Simulation summary

Sc₃Pd₂Al in P4/mmm, No. 123 | r²SCAN | CIELAB lightness L* 76 | a* -2 | CIELAB yellow-blue coordinate b* 11 | C* value in CIELAB color space 11
FeTiO₃ in Cc, No. 9 | HSE | theoretical band gap E_g 2.2 eV
Sr₂CuIrO₆ in I4/m, No. 87 | r2SCAN+U | mean atomic volume 12 A^3/atom
C₈H₇NO₃S in P2₁/m, No. 11 | r2SCAN+rVV10 | minimum carbon–hydrogen bond distance d_min 1.08 angstrom | minimum carbon–oxygen bond distance d_min 1.21 angstrom | nearest-neighbour C–C distance 1.38 angstrom | minimum carbon–nitrogen bond distance d_min 1.38 angstrom | minimum oxygen–sulfur bond distance d_min 1.44 angstrom
BaTiO3 in C2/c | HSE | theoretical band gap E_g 5.8 eV [experiment: BaTiO3 (tetragonal, P4mm): band gap = 3.3 eV]
Pa₂GeS₆ in Pnnm, No. 58 | r2SCAN+rVV10 | per-atom electron population of the occupied Pa(6d) states 2.7 | per-atom electron population of the occupied Pa(5f) states 1.6 | band center ε_5f − E_VBM of occupied Pa states -1.76 eV | per-atom electron population of the occupied Ge(4s) states 1.9 | band center ε_4s − E_VBM of occupied Ge states -5.90 eV | per-atom electron population of the occupied Ge(4p) states 1.7
Pd₆InSb₂ in P6̄2m, No. 189 | r²SCAN | density of states at the Fermi level 0.18 per eV per atom
Ba5Cr3O13 in P21 | r2SCAN+U shifted to the HSE06 gap | theoretical offset of the absorption onset above the band gap 0.02 eV | photon energy hν at the 10 per micron onset of direct absorption 1.71 eV | 589 nm absorption coefficient due to k-conserving transitions 0.00 per μm | maximum theoretical PV efficiency for a 0.5-micrometer-thick absorber (direct absorption only) 19.4 %
C16H7CuN9 in P-1 | r2SCAN+rVV10 | band gap pressure coefficient 105 meV/GPa | theoretical bandgap volume deformation potential α_V -1.26 eV | theoretical volume deformation potential of the minimum direct band gap -1.30 eV | bulk modulus (K) 12.0 GPa
Ag₂Ga₂Te₃S in C2, No. 5 | r2SCAN+rVV10 | splitting of the top two valence bands 0.12 eV
SrLaAuSe₃ in Cmcm, No. 63 | r2SCAN+rVV10 | B/G 3.47 | longitudinal wave velocity 3.18 km s⁻¹ | transverse sound velocity 1.45 km s⁻¹ | mean sound speed 1.64 km s⁻¹ | T_Debye 163 K | minimum lattice contribution to the thermal conductivity 0.38 W/m·K
ordered Mg₀.₅Hg₀.₅Se in R3m, No. 160 | r2SCAN+rVV10 | per-atom electron population of the occupied Hg(5d) states 10 | band center ε_5d − E_VBM of occupied Hg states -6.37 eV | per-atom electron population of the occupied Se(4p) states 5.2 | band center ε_4p − E_VBM of occupied Se states -2.23 eV
Ti₂RhCu₃ in Fddd, No. 70 | r²SCAN | density of states at the Fermi level 0.69 per eV per atom
BaSrCa₂Au₄ in R3̄m, No. 166 | r²SCAN | plasma energy 3.70 eV | rms band velocity at the Fermi level 5.15 ×10⁵ m/s | ρ_0 × λ 19.9 ×10⁻¹⁶ Ω m² | minimum plasma frequency 3.11 eV | maximum plasma frequency 3.97 eV | ρ × λ (best axis) 17.2 ×10⁻¹⁶ Ω m²
CaSc₅Se₆ in C2/m, No. 12 | r²SCAN | ratio of absorption cross-section to particle volume for a small sphere suspended in water at wavelengths of 400 to 700 nm 27 μm²/μm³ | ratio of absorption cross-section to particle volume for a small sphere suspended in water at wavelengths of 700 to 1350 nm 18 μm²/μm³
Mn₂SnF₆ in C2/m, No. 12 | HSE | theoretical smallest valence-to-conduction band separation at the same k-point 4.14 eV | theoretical band gap with SOC 4.08 eV
LaNiI in P3̄m1, No. 164 | r2SCAN+rVV10 | m_n* parallel to the (001) plane 1.5 m_e | m_e*[001] 2.4 m_e
CHN₅O₂ in P2₁, No. 4 | r2SCAN+rVV10 | energy above hull (E_hull) 677 meV per atom | E_coh per atom 4.30 eV per atom | density ρ 2.00 g/cm3
RbSn in I4₁/acd, No. 142 | r²SCAN | energy above hull (E_hull) 0.0 meV per atom | E_coh per atom 2.38 eV per atom | density ρ 4.00 g/cm3 | formation energy with SOC -0.374 eV per atom
Sr6SeS5 in C2/m | r2SCAN + SOC | band gap E_g including spin-orbit coupling (r2SCAN) 2.77 eV
Ti₂Ni₃Zn₂ in R3̄m, No. 166 | r²SCAN | wavelength at the reflectance minimum 440 nm | reflectivity at the dip 47 %
Mg₇Ga₅Sn in Imm2, No. 44 | r²SCAN | Fermi-level DOS including spin-orbit effects 0.40 per eV per atom
CrSe2 in P-3m1 | r2SCAN+rVV10 | wavelength at the reflectance minimum 700 nm | reflectivity at the dip 28 %
Tl2Au2ThTe4 in C2/m | r2SCAN+rVV10 | theoretical lowest direct bandgap including spin-orbit interaction 0.65 eV
Zr2Rh4Pd2B in I4/mmm | r²SCAN | per-atom electron population of the occupied Zr(4d) states 2.8 | band center ε_4d − E_F of occupied Zr states -2.94 eV | per-atom electron population of the occupied Rh(4d) states 8.3 | band center ε_4d − E_F of occupied Rh states -2.62 eV | per-atom electron population of the occupied Pd(4d) states 9.2 | band center ε_4d − E_F of occupied Pd states -3.63 eV
Mg₆AgAu₃ in P2₁/m, No. 11 | r²SCAN | mean Bader atomic volume of magnesium 6.6 Å^3 | mean Bader atomic volume of silver 35.1 Å^3 | mean Bader atomic volume of gold 36.1 Å^3
Zr₆AgTe₂ in P6̄2m, No. 189 | r²SCAN | Fermi-level DOS including spin-orbit effects 0.53 per eV per atom
V₆RhGe in Pm3̄, No. 200 | r²SCAN | CIELAB lightness L* 85 | a* 0.00 | CIELAB yellow-blue coordinate b* 5 | C* value in CIELAB color space 5
AuGeTe₄ in C2/m, No. 12 | r2SCAN+rVV10 | minimum gold–tellurium bond distance d_min 2.75 angstrom | minimum germanium–tellurium bond distance d_min 2.87 angstrom
C₁₂H₁₄FeN₂O₂S₂ in P1̄, No. 2 | r2SCAN+rVV10 | per-atom electron population of the occupied C(2p) states 2.6 | band center ε_2p − E_VBM of occupied C states -6.36 eV | per-atom electron population of the occupied O(2p) states 4.4 | band center ε_2p − E_VBM of occupied O states -7.48 eV | per-atom electron population of the occupied S(3p) states 4.4 | band center ε_3p − E_VBM of occupied S states -2.17 eV
Li2AgMnBr6 in P1 | r2SCAN+U+rVV10 | per-atom electron population of the occupied Ag(4d) states 9.7 | band center ε_4d − E_F of occupied Ag states -3.18 eV | per-atom electron population of the occupied Mn(3d) states 5.2 | band center ε_3d − E_F of occupied Mn states -3.76 eV | per-atom electron population of the occupied Br(4p) states 5.6 | band center ε_4p − E_F of occupied Br states -2.25 eV
BaY2TiN4 in Cmcm | r²SCAN | average net Bader charge per Ba atom 1.39 e | average net Bader charge per Y atom 1.99 e | average net Bader charge per Ti atom 1.88 e | average net Bader charge per N atom -1.82 e